Simulation summary

compound; symmetry; case; method; remark; me* [mₑ]; observed
monoclinic AlBa4ScSe10Y2; Cm, #8; -; optB88-vdW; -; 0.49; -
molybdenum disulfide; -; 2D slab, +4.5% in-plane biaxial strain; non-SCC DFTB+LJ (tight binding); -; 0.57; -
rhombohedral ordered AlAs0.75Sb0.25; R3m, #160; (10-10)-plane biaxial strain: +1.2%; LDA; doubtful; 0.09; -
tetragonal CdO2Sn; P4/nmm, #129; -; PBE+D3(BJ); -; 0.59; -
monoclinic BaO12Sb4Sr; P2/m, #10; uniaxial strain ∥ [100]: +2.25%, transverse dimensions constant; PBEsol; -; 0.40; -
trigonal Au6S5Tl4; P31m, #157; -; PBE; -; 0.29; -
HfTiO4; P-4m2; on the lattice of HfSnO4; revPBE; doubtful; 1.22; -
monoclinic AlB2GaN4; Cm, #8; (100)-plane biaxial strain: -3%; PBEsol; -; 0.63; -
monoclinic MoS4Se4W3; Pm, #6; [010] axis strained uniaxially by +1.5%; PBE+D3(BJ); -; 0.67; -
monoclinic hafnium oxide; P21/c, #14; (010)-plane biaxial strain: -3%; PBE; -; 1.09; -
rhombohedral S8Sn3Ti; R-3m, #166; -; r²SCAN; -; 0.58; -
rhombohedral NiPtSn2Zr2; R3m, #160; [1-100] axis strained uniaxially by +3%; r²SCAN; doubtful; 0.93; -
K4SbTaO6; P3; -; LDA; -; 1.39; -
8H-silicon carbide; -; [11-20] axis strained uniaxially by +0.75%; PBE; -; 0.39; unstrained SiC (phase not stated): electron mass = 0.6 m_e (mean value)
monoclinic AlGaS3; Cc, #9; (001)-plane biaxial strain: -1.5%; PBE; -; 0.38; -
fluorite cadmium fluoride; -; pressurized to 4 GPa; PBEsol; -; 0.37; CdF2 (Fm-3m) at ambient pressure: electron mass = 0.4 m_e
monoclinic Cd2MoO8W; P2, #3; [001] axis strained uniaxially by +1.2%; PBE+rVV10L; doubtful: the k-points may have missed a band edge, or a crossing of bands; 1.53; -
orthorhombic Hf2O8TiZr; Pmm2, #25; pressurized to 4.5 GPa; PBEsol; doubtful; 2.13; -
tetragonal Al2InN5Sc2; I4/mmm, #139; [001] axis strained uniaxially by +2%; optB88-vdW; -; 0.28; -
orthorhombic Br4KSc; Cmmm, #65; [001], [100] shear strain component = +1.5%; LDA; doubtful; 1.42; -
MgZnO2; Cm; +3% biaxial strain in the (001) plane; PBEsol; -; 0.25; -
orthorhombic F2SiSnTe2; Pmn21, #31; -; rev-vdW-DF2; -; 0.43; -
SnSe; -; sheet, +2% biaxial strain in its plane; PW91; -; 0.18; -
tetragonal GeO6PbTi2; P4/mmm, #123; pressurized to 5 GPa; PBEsol; doubtful; 0.62; -
trigonal Al2Ga3InN6; P3m1, #156; (0001)-plane biaxial strain: +2.4%; PBE; -; 0.17; -
orthorhombic lithium zinc phosphate; Pnma, #62; -; PBE; -; 0.45; -
monoclinic ordered Ge0.4Si0.6; C2/m, #12; (001)-plane biaxial strain: -2%; r²SCAN; -; 0.26; -
BrCl2CsPb perovskite; P4/mmm, #123; (100)-plane biaxial strain: -2%; PBEsol; -; 0.17; -
monoclinic ordered WSe0.25S1.75; Cm, #8; -; r2SCAN+D3(BJ); doubtful; 0.54; -
MoS3SeW; -; 2D slab, ΔL/L0 = +1.6% along the in-plane direction orthogonal to a shortest lattice vector, other dimensions clamped; LDA; -; 0.37; -
LaYAl2O6; I-42m; -; PBE; -; 0.64; -
Ga4S2SeTe; -; 2D slab; BLYP; -; 0.18; -